Relaxed structures from a DFT study of these cases:
- Ca on Ga's site with added H near the interface of Al2O3 on GaN(0001)
- Ca on Ga's site near the interface of Al2O3 on GaN(0001)

They can include metastable forms and reference structures, such as a clean host or a free molecule. Learned potentials proposed many of the starting structures, and made any amorphous part.

A periodic cell (Al52CaGa74H5N75O79, charge +3, net moment 1 μB), relaxed in r2SCAN:
286
Lattice="11.4785 0 0 -0.4415 11.47 0 -0.3313 -0.3754 23.6772" pbc="T T T"
N 2.527 4.006 0.046
N 7.86 5.498 0.038
N 0.795 10.087 0.031
N 8.736 2.462 0.103
N 10.947 4.787 0.097
N 6.965 8.55 0.143
N 6.54 0.174 0.209
N 0.331 1.688 0.167
N 4.753 6.261 0.156
N 1.683 7.062 0.231
N 3.907 9.363 0.175
N 10.042 7.835 0.291
N 9.152 10.893 0.277
Ga 5.158 1.484 0.639
Ga 2.153 2.2 0.657
Ga 10.473 3.015 0.739
Ga 7.349 3.742 0.655
Ga 4.302 4.47 0.723
Ga 2.543 10.626 0.717
Ga 8.296 0.737 0.829
Ga 1.219 5.241 0.761
Ga 9.576 6.006 0.78
Ga 6.552 6.753 0.756
Ga 3.48 7.569 0.783
Ga 0.341 8.358 0.811
Ga 5.672 9.831 0.794
Ga 10.965 11.339 0.773
Ga 8.681 9.089 0.866
N 5.197 1.443 2.635
N 2.111 2.207 2.635
N 10.504 2.973 2.699
N 7.398 3.729 2.661
N 4.307 4.486 2.692
N 1.229 5.258 2.712
N 9.615 6.011 2.735
N 6.532 6.786 2.72
N 3.441 7.55 2.724
N 5.662 9.855 2.736
N 2.547 10.619 2.696
N 10.958 11.374 2.724
N 8.288 0.694 2.761
N 0.359 8.326 2.752
N 8.725 9.09 2.79
Ga 6.513 0.182 3.347
Ga 3.441 0.95 3.284
Ga 0.36 1.699 3.33
Ga 5.647 3.212 3.31
Ga 2.55 3.97 3.334
Ga 7.847 5.494 3.343
Ga 4.768 6.264 3.338
Ga 3.89 9.337 3.316
Ga 8.735 2.482 3.351
Ga 10.948 4.744 3.365
Ga 1.68 7.032 3.362
Ga 10.06 7.797 3.364
Ga 6.966 8.564 3.39
Ga 0.796 10.104 3.38
Ga 9.182 10.88 3.374
N 3.439 0.966 5.241
N 6.514 0.179 5.3
N 0.354 1.702 5.285
N 8.741 2.468 5.308
N 5.646 3.228 5.272
N 2.541 3.98 5.296
N 10.943 4.747 5.321
N 7.846 5.514 5.292
N 4.759 6.285 5.294
N 1.673 7.024 5.304
N 10.054 7.801 5.306
N 6.971 8.584 5.335
N 3.9 9.325 5.269
N 0.804 10.102 5.339
N 9.18 10.876 5.318
Ga 2.615 10.636 5.791
Ga 8.285 0.682 5.943
Ga 5.19 1.46 5.927
Ga 7.405 3.74 5.936
Ga 4.31 4.5 5.913
Ga 6.527 6.793 5.939
Ga 3.424 7.556 5.929
Ga 5.642 9.866 5.942
Ga 11.378 -0.069 5.969
Ga 2.103 2.203 5.953
Ga 10.507 2.964 5.967
Ga 1.221 5.254 5.975
Ga 9.604 6.022 5.951
Ga 0.339 8.293 5.968
Ga 8.75 9.089 5.959
H 1.637 10.938 7.628
N 2.628 10.744 7.784
N 11.335 -0.008 7.879
N 8.263 0.67 7.894
N 5.191 1.475 7.874
N 2.098 2.19 7.924
N 10.502 2.965 7.924
N 7.407 3.733 7.88
N 4.306 4.513 7.856
N 1.217 5.205 7.944
N 9.563 5.972 7.897
N 6.528 6.813 7.882
N 3.396 7.569 7.885
N 0.285 8.087 7.855
N 8.762 9.085 7.915
N 5.593 9.88 7.895
Ga 6.499 0.203 8.545
Ga 8.73 2.449 8.53
Ga 5.643 3.249 8.496
Ga 2.576 3.962 8.547
Ga 4.76 6.299 8.484
Ga 6.97 8.613 8.508
Ga 3.845 9.333 8.531
Ga 9.176 10.9 8.543
Ga 3.476 1.01 8.605
Ga 0.328 1.684 8.614
Ga 10.895 4.742 8.576
Ga 7.817 5.51 8.557
Ga 1.655 6.987 8.565
Ga 10.03 7.713 8.565
Ca 0.61 9.923 9.006
N 5.625 3.253 10.414
N 4.771 6.327 10.402
N 6.988 8.668 10.435
N 6.476 0.245 10.486
N 8.732 2.445 10.463
N 2.6 3.97 10.504
N 10.87 4.748 10.547
N 7.804 5.528 10.514
N 10.079 7.751 10.539
N 3.798 9.39 10.469
N 9.237 10.878 10.51
N 3.382 0.904 10.551
N 0.34 1.643 10.63
N 1.676 7.036 10.57
Ga 1.218 5.202 11.025
Ga 5.628 9.917 11.043
Ga 10.455 2.945 11.147
Ga 7.383 3.714 11.054
Ga 4.378 4.558 11.072
Ga 6.507 6.867 11.075
Ga 3.476 7.581 11.101
Ga 8.776 9.106 11.108
Ga 8.264 0.671 11.167
Ga 5.152 1.528 11.175
Ga 2.121 2.219 11.231
N 0.779 9.99 11.212
Ga 9.518 6.006 11.288
Ga 11.312 -0.086 11.427
Ga 0.299 8.113 11.449
Ga 2.601 10.635 11.385
H 8.342 0.569 12.697
O 1.089 5.023 12.85
O 6.622 7.391 12.826
O 4.803 1.936 12.931
O 7.318 3.35 12.864
O 4.797 4.775 12.898
O 3.909 7.508 12.886
O 9.13 8.966 12.93
O 5.359 9.979 12.855
O 1.83 2.44 13.058
O 10.382 2.989 13.073
O 9.058 6.133 13.142
O -0.221 10.758 13.174
O 2.63 10.874 13.222
O 0.222 7.8 13.292
Al 5.605 3.303 13.749
Al 8.174 7.679 13.678
Al 0.487 3.581 13.807
Al 5.339 8.363 13.815
Al 8.715 2.901 13.901
Al 4.066 6.055 13.912
Al 0.865 6.328 14.026
Al 4.262 10.868 13.969
Al 10.578 9.165 14.19
Al 1.195 11.169 14.451
Al 2.827 2.42 14.559
O 8.643 1.322 14.749
O -0.288 5.189 14.849
O 2.484 6.156 14.758
O 6.994 8.623 14.85
Al 9.352 5.728 14.937
O 5.519 0.507 15.029
O 4.122 3.604 14.991
O 4.334 9.412 14.991
O 5.119 6.848 15.052
O 9.647 7.635 15.121
O 0.401 0.786 15.222
O 6.654 2.987 15.222
O 8.967 4.017 15.189
O 9.446 10.263 15.247
O 2.999 0.791 15.312
O 0.713 9.615 15.269
Al 10.129 0.527 15.421
O 1.351 3.154 15.359
Al 7.02 1.192 15.609
O 7.557 5.957 15.67
Al 7.955 9.653 15.959
Al 6.517 7.323 16.141
Al 7.453 4.235 16.289
Al 4.487 0.868 16.529
Al 2.479 6.521 16.49
O 7.245 11.109 16.566
Al 0.628 2.027 16.67
Al 4.332 3.978 16.726
Al -0.11 5.126 16.653
O 0.759 6.637 16.743
Al 4.11 9.18 16.681
O 10.312 1.543 16.843
O 2.646 8.229 16.843
Al 0.974 8.989 16.902
O 9.765 5.833 16.98
Al 9.597 7.612 17.056
O 7.958 8.287 17.1
O 6.144 1.466 17.221
O 3.806 2.395 17.297
O 5.909 4.548 17.355
O 3.199 5.217 17.422
O 5.342 8.051 17.36
O 10.749 8.898 17.447
O 0.104 3.641 17.538
O 3.99 10.77 17.473
O 8.486 3.845 17.78
Al 7.118 0.369 18.09
Al 9.483 2.46 18.063
O 1.506 1.424 18.151
O 1.546 9.829 18.467
Al 9.055 5.367 18.715
O 8.468 1.176 18.782
Al 3.289 2.324 18.982
O 9.679 7.213 19.02
Al 5.073 7.676 19.071
Al 10.276 9.332 19.118
Al 1.536 -0.03 19.191
Al 5.884 4.642 19.182
O 5.902 10.786 19.261
O -0.63 11.042 19.294
Al 0.31 3.469 19.389
O 2.146 3.682 19.415
Al 2.911 5.336 19.374
O 4.636 6.012 19.428
O 1.636 6.647 19.414
O 3.746 8.81 19.442
O 8.687 10.131 19.379
Al 4.093 10.651 19.37
O 10.535 2.219 19.492
O 10.683 4.955 19.506
O 3.392 0.598 19.602
Al 9.862 0.51 19.686
O 4.818 3.268 19.668
O 7.518 5.215 19.707
Al 1.935 8.447 19.652
Al -0.217 6.677 19.841
O 6.504 8.088 19.94
Al 7.114 9.684 19.865
O 0.1 8.513 20.092
O 1.578 -0.291 21.131
O 0.518 3.597 21.317
O 3.021 5.171 21.304
O 3.979 10.623 21.329
O 9.329 0.639 21.42
O 6.717 2.059 21.355
O 3.41 2.285 21.546
Al 5.234 2.936 21.521
O 5.799 4.764 21.54
O 2.033 8.633 21.474
Al 3.162 0.456 21.649
O 8.94 3.856 21.576
Al 7.591 5.132 21.626
O 10.791 6.333 21.58
O 7.233 9.759 21.639
O 8.019 6.915 21.732
O 4.833 7.641 21.746
Al 0.47 9.586 21.75
Al 2.23 3.646 21.808
O 10.022 9.268 21.755
Al 8.34 2.132 21.882
Al 10.593 4.521 21.869
Al 6.631 8.066 21.87
Al 4.476 5.898 21.958
Al 3.663 8.999 21.985
Al 9.622 7.533 22.137
Al 8.758 10.481 22.127
H -0.029 1.291 22.823
H 6.246 -0.227 22.863
H 1.345 6.717 22.887
N 3.091 0.51 23.639
N 5.26 2.865 23.641

A periodic cell (Al52CaGa74H5N75O79, charge +3, net moment 1 μB), relaxed in r2SCAN:
286
Lattice="11.4785 0 0 -0.4415 11.47 0 -0.3313 -0.3754 23.6772" pbc="T T T"
N 2.528 4.009 0.044
N 7.862 5.5 0.037
N 0.795 10.089 0.03
N 8.739 2.465 0.104
N 10.947 4.789 0.098
N 6.967 8.555 0.144
N 6.546 0.174 0.208
N 0.335 1.69 0.174
N 4.755 6.267 0.154
N 1.684 7.069 0.231
N 3.909 9.364 0.171
N 10.045 7.838 0.294
N 9.157 10.897 0.278
Ga 5.164 1.485 0.633
Ga 2.159 2.202 0.658
Ga 10.475 3.018 0.742
Ga 7.352 3.744 0.655
Ga 4.308 4.474 0.713
Ga 2.543 10.624 0.715
Ga 8.301 0.74 0.83
Ga 1.22 5.249 0.755
Ga 9.577 6.01 0.781
Ga 6.554 6.756 0.754
Ga 3.481 7.575 0.787
Ga 0.343 8.364 0.818
Ga 5.67 9.833 0.797
Ga 10.97 11.34 0.78
Ga 8.684 9.093 0.867
N 5.207 1.444 2.627
N 2.123 2.208 2.639
N 10.507 2.978 2.704
N 7.404 3.732 2.662
N 4.32 4.494 2.678
N 1.227 5.269 2.706
N 9.619 6.016 2.737
N 6.537 6.79 2.717
N 3.443 7.557 2.728
N 5.658 9.856 2.738
N 2.544 10.613 2.686
N 10.964 11.379 2.733
N 8.295 0.698 2.762
N 0.361 8.337 2.76
N 8.728 9.096 2.793
Ga 6.519 0.181 3.344
Ga 3.456 0.929 3.273
Ga 0.365 1.706 3.325
Ga 5.649 3.214 3.303
Ga 2.56 3.991 3.303
Ga 7.851 5.5 3.342
Ga 4.773 6.271 3.335
Ga 3.883 9.346 3.339
Ga 8.737 2.487 3.354
Ga 10.95 4.752 3.367
Ga 1.682 7.041 3.368
Ga 10.065 7.803 3.367
Ga 6.967 8.568 3.387
Ga 0.805 10.112 3.406
Ga 9.187 10.885 3.378
N 3.469 0.934 5.217
N 6.529 0.175 5.294
N 0.378 1.724 5.294
N 8.748 2.472 5.317
N 5.647 3.229 5.264
N 2.556 4.019 5.26
N 10.943 4.753 5.327
N 7.851 5.52 5.292
N 4.766 6.294 5.29
N 1.672 7.035 5.311
N 10.058 7.805 5.31
N 6.975 8.586 5.33
N 3.887 9.338 5.283
N 9.185 10.885 5.324
N 0.787 10.118 5.367
Ga 2.176 2.225 5.814
Ga 8.288 0.684 5.948
Ga 5.206 1.451 5.919
Ga 7.402 3.748 5.927
Ga 4.321 4.511 5.903
Ga 6.53 6.799 5.937
Ga 3.429 7.567 5.937
Ga 5.639 9.866 5.945
Ga 2.587 10.643 5.934
Ga 11.378 -0.04 5.973
Ga 10.515 2.972 5.965
Ga 1.223 5.264 5.971
Ga 9.606 6.031 5.959
Ga 0.339 8.302 5.985
Ga 8.752 9.092 5.953
N 2.318 2.196 7.788
N 4.292 4.508 7.849
N 2.748 10.678 7.82
N 11.248 0.055 7.89
N 8.264 0.68 7.903
N 5.248 1.477 7.864
H 1.472 1.639 7.875
N 10.442 3.014 7.937
N 7.376 3.765 7.874
N 1.206 5.206 7.944
N 9.565 6 7.907
N 6.526 6.805 7.881
N 3.417 7.559 7.89
N 0.304 8.124 7.879
N 8.768 9.068 7.908
N 5.67 9.861 7.892
Ga 6.513 0.185 8.546
Ga 8.637 2.479 8.529
Ga 5.623 3.251 8.494
Ga 2.566 3.982 8.542
Ga 4.759 6.291 8.485
Ga 6.989 8.587 8.515
Ga 3.901 9.342 8.52
Ga 3.565 0.89 8.572
Ga 10.883 4.779 8.596
Ga 7.821 5.527 8.562
Ga 1.667 7.006 8.567
Ga 10.064 7.742 8.584
Ga 9.124 10.85 8.556
Ca 0.816 10.097 8.784
Ga -0.168 1.628 8.854
N 5.607 3.244 10.415
N 4.764 6.308 10.405
N 6.984 8.652 10.442
N 6.46 0.239 10.493
N 3.364 0.894 10.527
N 8.715 2.448 10.469
N 2.576 3.949 10.488
N 7.795 5.523 10.52
N 10.061 7.74 10.548
N 3.823 9.368 10.475
N 9.195 10.874 10.521
N 10.856 4.752 10.566
N 1.68 7.017 10.568
N 0.266 1.642 10.703
Ga 1.212 5.197 11.027
Ga 7.358 3.718 11.058
Ga 4.36 4.546 11.073
Ga 6.493 6.857 11.083
Ga 3.477 7.574 11.098
Ga 8.761 9.089 11.117
Ga 5.627 9.906 11.055
N 0.773 9.988 11.091
Ga 8.238 0.67 11.183
Ga 5.127 1.519 11.174
Ga 2.109 2.2 11.21
Ga 10.4 2.99 11.228
Ga 9.503 6.016 11.302
Ga 11.289 -0.153 11.424
Ga 0.299 8.124 11.39
Ga 2.601 10.61 11.351
H 8.326 0.589 12.712
O 6.609 7.38 12.834
O 4.76 1.942 12.932
O 7.3 3.348 12.864
O 4.777 4.768 12.9
O 1.091 5.006 12.85
O 3.905 7.508 12.887
O 9.112 8.955 12.937
O 5.362 9.984 12.868
O 1.816 2.422 13.033
O 10.36 3.003 13.119
O 9.047 6.122 13.155
O 0.217 7.795 13.25
O -0.217 10.715 13.154
O 2.615 10.847 13.191
Al 8.16 7.668 13.687
Al 5.593 3.297 13.753
Al 0.494 3.575 13.82
Al 5.33 8.367 13.82
Al 8.676 2.905 13.938
Al 4.06 6.06 13.911
Al 0.862 6.332 14.002
Al 4.24 10.869 13.969
Al 10.575 9.143 14.18
Al 1.192 11.135 14.438
Al 2.848 2.386 14.515
O 8.645 1.313 14.756
O 2.474 6.156 14.753
O -0.273 5.197 14.861
O 6.986 8.618 14.854
O 5.523 0.507 15.019
O 4.131 3.576 14.991
Al 9.357 5.729 14.95
O 4.321 9.415 14.993
O 5.108 6.846 15.061
O 9.648 7.631 15.124
O 0.412 0.763 15.211
O 6.679 2.979 15.209
O 8.969 4.024 15.21
O 9.446 10.258 15.24
O 3.018 0.757 15.281
O 1.379 3.126 15.341
O 0.709 9.582 15.26
Al 10.139 0.521 15.416
Al 7.023 1.177 15.609
O 7.552 5.959 15.678
Al 7.956 9.65 15.956
Al 6.511 7.324 16.146
Al 7.449 4.236 16.298
Al 4.491 0.862 16.524
Al 2.484 6.523 16.484
O 7.24 11.1 16.567
Al 0.645 2.026 16.66
Al 4.32 3.967 16.724
Al -0.101 5.15 16.665
Al 4.111 9.183 16.685
O 10.326 1.557 16.826
O 0.761 6.672 16.754
O 2.657 8.225 16.845
Al 0.966 8.946 16.897
O 9.767 5.838 16.981
Al 9.59 7.616 17.065
O 7.954 8.288 17.101
O 6.148 1.465 17.215
O 3.804 2.382 17.296
O 5.901 4.535 17.351
O 3.189 5.21 17.415
O 5.344 8.055 17.364
O 10.738 8.903 17.447
O 0.135 3.653 17.525
O 3.996 10.772 17.476
O 8.486 3.846 17.785
Al 7.118 0.367 18.089
O 1.511 1.418 18.143
Al 9.486 2.458 18.051
O 1.54 9.816 18.459
Al 9.055 5.367 18.718
O 8.476 1.173 18.768
Al 3.292 2.318 18.983
O 9.675 7.211 19.023
Al 5.074 7.678 19.075
Al 10.279 9.338 19.119
Al 1.541 -0.038 19.181
Al 5.882 4.64 19.179
O 5.906 10.79 19.265
O -0.627 11.046 19.292
Al 0.314 3.473 19.381
O 2.151 3.677 19.416
Al 2.911 5.335 19.373
O 4.635 6.01 19.419
O 1.636 6.645 19.416
O 3.747 8.811 19.445
O 8.69 10.134 19.381
Al 4.097 10.651 19.374
O 10.54 2.223 19.479
O 10.689 4.958 19.494
O 3.392 0.593 19.601
Al 9.866 0.514 19.684
O 4.82 3.264 19.666
O 7.515 5.217 19.705
Al 1.935 8.445 19.651
Al -0.219 6.678 19.842
O 6.506 8.091 19.941
Al 7.118 9.686 19.866
O 0.098 8.512 20.092
O 1.58 -0.295 21.128
O 0.517 3.599 21.313
O 3.023 5.171 21.302
O 3.982 10.624 21.33
O 9.333 0.644 21.418
O 6.721 2.06 21.352
O 3.411 2.283 21.544
Al 5.237 2.936 21.521
O 5.798 4.765 21.537
O 2.033 8.631 21.473
Al 3.162 0.454 21.649
O 8.941 3.859 21.572
Al 7.59 5.135 21.626
O 10.788 6.33 21.579
O 7.237 9.762 21.641
O 8.02 6.918 21.732
O 4.836 7.642 21.742
Al 2.23 3.646 21.805
O 10.024 9.269 21.756
Al 0.471 9.586 21.751
Al 8.342 2.136 21.883
Al 10.594 4.521 21.872
Al 6.633 8.069 21.872
Al 4.477 5.9 21.959
Al 3.664 8.998 21.982
Al 9.624 7.535 22.139
Al 8.762 10.485 22.127
H -0.026 1.291 22.829
H 6.253 -0.231 22.863
H 1.347 6.73 22.888
N 3.094 0.51 23.638
N 5.265 2.866 23.636

A periodic cell (Al52CaGa74H5N75O79, charge +4), relaxed in r2SCAN:
286
Lattice="11.4785 0 0 -0.4415 11.47 0 -0.3313 -0.3754 23.6772" pbc="T T T"
N 7.867 5.498 0.043
N 0.8 10.09 0.034
N 8.742 2.462 0.11
N 2.532 4.005 0.051
N 10.953 4.787 0.108
N 6.97 8.551 0.147
N 6.544 0.175 0.212
N 0.334 1.69 0.172
N 4.756 6.262 0.157
N 1.687 7.064 0.234
N 3.911 9.364 0.179
N 10.047 7.837 0.293
N 9.156 10.896 0.277
Ga 5.16 1.484 0.643
Ga 2.155 2.2 0.664
Ga 10.477 3.016 0.749
Ga 7.354 3.743 0.659
Ga 4.306 4.473 0.728
Ga 2.546 10.628 0.722
Ga 8.3 0.737 0.834
Ga 1.225 5.246 0.768
Ga 9.582 6.011 0.786
Ga 6.555 6.754 0.76
Ga 3.482 7.572 0.788
Ga 0.345 8.362 0.815
Ga 5.675 9.833 0.798
Ga 10.968 11.341 0.778
Ga 8.686 9.093 0.871
N 5.195 1.45 2.638
N 2.107 2.213 2.642
N 10.503 2.979 2.708
N 7.396 3.737 2.663
N 4.306 4.494 2.695
N 1.228 5.269 2.718
N 9.614 6.022 2.741
N 6.53 6.794 2.724
N 3.438 7.558 2.73
N 5.66 9.861 2.739
N 2.546 10.626 2.699
N 10.957 11.38 2.728
N 8.288 0.698 2.767
N 0.358 8.335 2.756
N 8.725 9.099 2.798
Ga 3.44 0.956 3.288
Ga 0.357 1.701 3.342
Ga 5.645 3.218 3.313
Ga 2.548 3.979 3.337
Ga 7.847 5.502 3.347
Ga 4.767 6.272 3.343
Ga 3.889 9.345 3.323
Ga 6.511 0.187 3.351
Ga 8.731 2.488 3.353
Ga 10.948 4.753 3.369
Ga 1.676 7.043 3.373
Ga 10.064 7.807 3.375
Ga 6.965 8.571 3.394
Ga 0.795 10.113 3.387
Ga 9.185 10.888 3.387
N 3.432 0.979 5.245
N 6.506 0.189 5.304
N 0.343 1.707 5.3
N 8.729 2.48 5.309
N 5.636 3.24 5.274
N 2.531 3.996 5.298
N 10.934 4.763 5.322
N 7.839 5.529 5.296
N 4.75 6.299 5.298
N 1.66 7.046 5.317
N 10.056 7.819 5.319
N 6.964 8.597 5.34
N 3.892 9.339 5.277
N 0.801 10.118 5.342
N 9.18 10.89 5.335
Ga 2.607 10.652 5.798
Ga 8.275 0.694 5.943
Ga 5.181 1.472 5.928
Ga 2.095 2.22 5.948
Ga 7.394 3.755 5.936
Ga 4.301 4.514 5.912
Ga 6.517 6.807 5.942
Ga 3.415 7.57 5.935
Ga 5.634 9.877 5.949
Ga 11.382 -0.068 5.997
Ga 10.493 2.98 5.957
Ga 1.211 5.274 5.975
Ga 9.597 6.041 5.952
Ga 0.336 8.324 5.996
Ga 8.741 9.1 5.963
H 1.591 10.794 7.628
N 2.596 10.733 7.8
N 11.36 -0.034 7.929
N 8.246 0.684 7.898
N 5.16 1.481 7.879
N 2.083 2.218 7.918
N 10.479 2.988 7.915
N 7.385 3.751 7.881
N 4.293 4.531 7.854
N 1.198 5.239 7.947
N 9.554 6.008 7.899
N 6.512 6.83 7.886
N 3.381 7.582 7.894
N 0.288 8.183 7.898
N 8.742 9.099 7.919
N 5.576 9.893 7.908
Ga 6.476 0.219 8.544
Ga 8.708 2.467 8.519
Ga 5.619 3.259 8.492
Ga 2.559 3.992 8.534
Ga 7.806 5.529 8.548
Ga 4.743 6.315 8.482
Ga 6.956 8.628 8.509
Ga 3.824 9.347 8.528
Ga 9.161 10.908 8.518
Ga 3.433 1.01 8.587
Ga 0.311 1.712 8.564
Ga 10.878 4.768 8.562
Ga 1.632 7.023 8.564
Ga 10.028 7.75 8.563
Ca 0.634 9.941 9.189
N 5.594 3.266 10.413
N 4.745 6.353 10.403
N 6.969 8.688 10.442
N 6.426 0.266 10.495
N 3.334 0.916 10.549
N 8.703 2.467 10.456
N 2.58 4.009 10.492
N 10.849 4.791 10.537
N 7.783 5.543 10.51
N 3.742 9.415 10.485
N 9.171 10.895 10.502
N 0.315 1.733 10.585
N 1.641 7.088 10.594
N 10.059 7.78 10.55
Ga 7.352 3.733 11.047
Ga 1.198 5.232 11.023
Ga 5.603 9.929 11.038
Ga 10.412 3.012 11.131
Ga 4.36 4.582 11.067
Ga 6.485 6.88 11.059
Ga 3.455 7.598 11.119
Ga 8.754 9.117 11.131
Ga 8.199 0.709 11.164
Ga 5.105 1.554 11.18
Ga 2.106 2.263 11.205
Ga 11.18 0.093 11.297
Ga 9.491 6.022 11.283
Ga 2.607 10.675 11.434
Ga 0.244 8.089 11.51
N 0.663 10.079 11.517
H 8.33 0.579 12.689
O 1.07 5.004 12.844
O 6.627 7.373 12.816
O 0.067 10.654 12.807
O 4.734 1.971 12.943
O 7.297 3.339 12.855
O 4.798 4.779 12.89
O 3.91 7.51 12.9
O 5.397 9.956 12.858
O 1.831 2.437 13.024
O 9.171 8.939 12.953
O 10.364 2.978 13.053
O 9.065 6.121 13.152
O 0.218 7.763 13.344
O 2.689 10.853 13.264
Al 8.168 7.651 13.67
Al 5.6 3.312 13.752
Al 0.483 3.541 13.793
Al 5.36 8.333 13.82
Al 8.696 2.888 13.892
Al 4.072 6.045 13.914
Al 4.325 10.825 13.984
Al 0.873 6.277 14.051
Al 10.561 9.003 14.3
Al 2.869 2.406 14.499
Al 1.281 11.154 14.472
O 8.634 1.301 14.73
O 2.495 6.124 14.759
O 7.018 8.589 14.846
O -0.284 5.147 14.863
O 5.505 0.521 15.023
O 0.363 0.736 14.971
O 4.13 3.608 14.992
Al 9.354 5.695 14.954
O 4.386 9.391 15.011
O 5.135 6.826 15.051
O 6.658 2.974 15.215
O 8.966 3.988 15.187
O 9.659 7.594 15.157
O 0.692 9.607 15.244
O 9.462 10.231 15.215
O 2.976 0.798 15.341
O 1.372 3.107 15.325
Al 10.133 0.504 15.358
Al 7.019 1.18 15.605
O 7.569 5.934 15.679
Al 7.968 9.629 15.956
Al 6.526 7.298 16.151
Al 7.459 4.208 16.299
Al 4.489 0.867 16.545
Al 2.494 6.514 16.486
O 7.245 11.085 16.539
Al 0.676 2.018 16.632
Al 4.337 3.975 16.728
Al -0.098 5.118 16.664
O 0.765 6.644 16.71
Al 4.128 9.167 16.7
O 10.387 1.514 16.771
O 2.653 8.227 16.809
Al 0.974 8.956 16.896
O 9.772 5.803 16.986
Al 9.588 7.578 17.113
O 7.959 8.271 17.105
O 6.16 1.448 17.219
O 3.83 2.395 17.314
O 5.919 4.535 17.36
O 3.202 5.212 17.424
O 5.348 8.024 17.366
O 10.745 8.881 17.438
O 0.126 3.619 17.523
O 4 10.763 17.474
O 8.511 3.802 17.773
Al 9.551 2.43 18.006
Al 7.144 0.349 18.076
O 1.521 1.363 18.075
O 1.545 9.802 18.451
O 8.524 1.146 18.716
Al 9.069 5.318 18.719
Al 3.352 2.326 19.012
O 9.683 7.185 19.016
Al 5.081 7.663 19.082
Al 10.297 9.337 19.116
Al 1.554 -0.042 19.163
Al 5.899 4.634 19.187
O 5.923 10.779 19.256
O -0.613 11.035 19.289
Al 0.329 3.46 19.388
O 2.164 3.656 19.406
Al 2.917 5.325 19.375
O 4.645 5.997 19.431
O 1.642 6.636 19.403
O 3.752 8.803 19.43
O 8.703 10.116 19.381
Al 4.112 10.645 19.376
O 10.57 2.198 19.463
O 10.709 4.942 19.491
O 3.402 0.591 19.594
Al 9.882 0.503 19.682
O 4.849 3.257 19.681
O 7.535 5.193 19.706
Al 1.941 8.437 19.652
Al -0.212 6.665 19.843
O 6.514 8.08 19.944
Al 7.13 9.673 19.866
O 0.103 8.499 20.088
O 1.591 -0.301 21.121
O 0.528 3.591 21.316
O 3.028 5.16 21.301
O 3.988 10.617 21.326
O 9.338 0.639 21.411
O 6.732 2.053 21.36
O 3.421 2.279 21.539
Al 5.253 2.933 21.539
O 5.811 4.763 21.545
O 2.039 8.625 21.472
Al 3.167 0.449 21.648
O 8.955 3.851 21.579
Al 7.604 5.128 21.63
O 10.792 6.321 21.578
O 7.244 9.754 21.64
O 8.026 6.91 21.734
O 4.838 7.638 21.744
Al 2.239 3.638 21.815
O 10.034 9.265 21.758
Al 0.478 9.585 21.751
Al 8.353 2.129 21.888
Al 10.605 4.513 21.883
Al 6.638 8.062 21.873
Al 4.482 5.893 21.958
Al 3.668 8.995 21.989
Al 9.629 7.53 22.138
Al 8.768 10.48 22.125
H -0.026 1.294 22.827
H 6.251 -0.226 22.866
H 1.35 6.719 22.89
N 3.094 0.511 23.64
N 5.265 2.865 23.644
